MoTa₃ (P2/m) by PBEsol => mean bond length between the Ta site and its 8 nearest neighbours 2.813 angstrom